Simulation summary

ZnBe2Te3 in Imm2, temperature: 300 / Boltzmann equation in r2SCAN+rVV10 / mean κ$_{lat}$ at room temperature obtained by solving the phonon Boltzmann equation with r2SCAN force constants: 21.46 W m⁻¹ K⁻¹ / r2SCAN BTE phonon thermal conductivity κ$_{ph}$ in the direction of poorest heat conduction at room temperature: 19.39 W m⁻¹ K⁻¹ / ratio of maximum to minimum directional lattice thermal conductivity at room temperature from the Boltzmann transport equation with the r2SCAN functional: 1.29 / mean relative phonon linewidth at room temperature (BTE, r2SCAN): 0.52 % / fraction of the phonon thermal conductivity carried by interband tunneling at room temperature (r2SCAN BTE): 0.29 %
rhombohedral Y$_{2}$CuAl$_{3}$ in R$\bar{3}$m, #166, spin-orbit: if heavy / linear response in r2SCAN / electron-phonon coupling strength: 0.37
pyrochlore Sm$_{2}$Pt$_{2}$O$_{7}$ / r²SCAN (remark: 4f moments left out) / net magnetization: 0.00 μ_B/atom
tetragonal FePd$_{7}$ in I4/mmm, #139 / r²SCAN / bulk modulus B: 185 GPa
orthorhombic Cs$_{2}$Mg$_{3}$Te$_{4}$ in Ibam, #72 / HSE06 / theoretical E$_{gap}$: 3.40 eV
Cu2ZnSiTeS3 in Cm / r2SCAN+rVV10 / mass per unit volume: 4.71 g cm⁻³ / decomposition energy ΔE$_{d}$ (compound minus competing phases): 48 meV/atom / cohesive energy E$_{c}$: 3.83 eV/atom
cubic CdSc$_{2}$O$_{4}$ in Fd$\bar{3}$m, #227 / an optimally tuned hybrid with spin-orbit coupling / theoretical E$_{gap}$: 5.21 eV
WC-type VN (10$\bar{1}$1) in P$\bar{6}$m2, #187 / r²SCAN / surface energy per unit area: 3.28 J/m2
cubic SnH$_{6}$S$_{2}$Cl$_{6}$ (110) in P2$_{1}$3, #198 / r2SCAN+rVV10 / IP: 7.74 eV
cubic MgZn$_{3}$S$_{4}$ in P$\bar{4}$3m, #215 / r²SCAN / V/N: 20.3 Å3/atom
tetragonal CuCdF$_{4}$ in I4/mcm, #140 / Boltzmann equation in the hybrid HSE06 (remark: without scattering by spins) / maximum-to-minimum directional phonon thermal conductivity ratio at room temperature from HSE06: 1.12 / κ$_{L}$ along the lowest-κ$_{L}$ direction (HSE06, 300 K): 2.56 W m⁻¹ K⁻¹ / direction-averaged lattice thermal conductivity κ$_{lat}$ at room temperature from the HSE06 phonon BTE: 2.67 W m⁻¹ K⁻¹
BiSn3Te4 in R-3m / r2SCAN+rVV10 / mass per unit volume: 7.01 g cm⁻³ / decomposition energy ΔE$_{d}$ (compound minus competing phases): 69 meV/atom / cohesive energy E$_{c}$: 3.07 eV/atom / Fermi-level density of states: 0.53 per eV per atom
alpha-Ta$_{2}$C in P$\bar{3}$m1, #164 / r²SCAN / r2SCAN electron-phonon resistivity at room temperature in the lowest-resistivity direction: 11.96 μΩ cm / ratio of the largest to the smallest principal resistivity calculated with r2SCAN: 1.26 / Ziman resistivity ρ$_{e}$-ph at T = 77 K (r²SCAN): 1.83 μΩ cm / temperature coefficient of the phonon-limited resistivity at room temperature in r2SCAN: 0.408 % per K / r2SCAN Drude scattering time τ at room temperature: 23.8 fs / plasma energy ħω_p (r2SCAN): 3.85 eV
orthorhombic Rb$_{3}$In$_{2}$Sb$_{2}$ in Immm, #71 / r2SCAN+rVV10 / modulus of rigidity (G): 10 GPa / tensile modulus: 25 GPa
Ag3In2 in P-3m1, (01-11) surface / r²SCAN / E$_{vac}$ − E$_{F}$: 4.22 eV
tetragonal Zn$_{5}$Se$_{4}$S in I$\bar{4}$, #82, temperature: 300, grain: 20, mass of: S, mass: 79.0 / Boltzmann equation in r2SCAN, with S's mass set to 79 / off-diagonal share of the phonon thermal conductivity at room temperature from r2SCAN Boltzmann transport with one atomic species assigned a different mass: 1.14 % / r2SCAN BTE 4ph share of heat-carrying phonon scattering at room temperature with mass substitution on one element: 14.9 % / phonon mean free path at 50% cumulative lattice thermal conductivity at room temperature (BTE, r2SCAN, one element's mass changed): 167.0 nm / BTE-calculated LTC along the a axis at room temperature using r2SCAN with one element assigned a different mass: 19.15 W m⁻¹ K⁻¹ / b-axis lattice thermal conductivity at room temperature (BTE, r2SCAN) with the atomic mass of one element changed: 19.15 W m⁻¹ K⁻¹ / lattice thermal conductivity along the c axis at room temperature (BTE, r2SCAN, one element's mass modified): 17.81 W m⁻¹ K⁻¹
monoclinic Fe$_{2}$O(PO$_{4}$) in C2/c, #15 / HSE06, on the structure from r2SCAN+U, of the electrons alone, at long wavelengths / n (HSE06): 2.772 / HSE06 birefringence: 1.168
orthorhombic HfBi (041) in Cmcm, #63 / r²SCAN / surface energy per unit area: 0.76 J/m2
hexagonal CaLuHg$_{6}$ in P$\bar{6}$m2, #187 / the Boltzmann equation for a metal (on r2SCAN's electron-phonon coupling, with PBEsol's spin-orbit correction) / electronic mean free path ℓ at room temperature from r²SCAN, with any spin–orbit coupling correction included: 4.6 nm / electron-phonon resistivity ρ$_{e}$-ph at room temperature: 34.45 μΩ cm / r2SCAN resistivity of a square wire of width 8 nm at room temperature, including any spin-orbit correction: 47.8 μΩ cm / Drude relaxation time at room temperature (r2SCAN, with any spin-orbit correction): 5.2 fs / resistivity along the most resistive direction divided by that along the least resistive (r²SCAN, any spin-orbit correction included): 1.10 / minimum over directions of the phonon-limited resistivity ρ at room temperature (r2SCAN, with SOC correction if any): 33.40 μΩ cm
orthorhombic Cd$_{2}$SnSiN$_{4}$ in Pmn2$_{1}$, #31 / HSE06 / phonon thermal conductivity in the direction of highest conductivity at room temperature from HSE06 Boltzmann transport calculations: 25.09 W m⁻¹ K⁻¹
monoclinic La$_{3}$P$_{2}$Te in C2/m, #12 / r²SCAN / E$_{form}$: -1.88 eV/atom
hexagonal Nb$_{2}$Ni$_{3}$Ga in P6$_{3}$/mmc, #194 / r²SCAN / bulk modulus B: 201 GPa
orthorhombic BaMgTe$_{2}$ in Pnma, #62 / r2SCAN+rVV10, harmonic / r2SCAN frequency of the softest cell-doubling mode (imaginary shown as negative): 20 cm⁻¹ / r2SCAN maximum zone-center phonon frequency without the nonanalytic correction: 282 cm⁻¹ / lowest zone-center optical phonon frequency from r2SCAN (imaginary modes shown as negative): 33 cm⁻¹ / r2SCAN phonon frequency averaged over all modes: 109 cm⁻¹ / phonon zero-point energy computed with the r2SCAN functional: 20.3 meV/atom / upper-to-lower edge frequency ratio of the lowest phonon band gap (r2SCAN, 1 if no gap): 1.23
monoclinic Be$_{2}$Si$_{2}$Bi$_{3}$P in C2, #5 / r2SCAN+rVV10 / maximum acousto-optical figure of merit n⁶p²/(ρv³) for longitudinal sound waves: 101.24 10⁻¹⁵ s³/kg / max. Brillouin FOM (n⁷p²/ρv): 3051 10⁻⁹ m² s/kg / pressure dependence of the mean index of refraction d⟨n⟩/dP: -24.12 10⁻³ per GPa / max. stress optical coefficient (SOC): 38.39 per TPa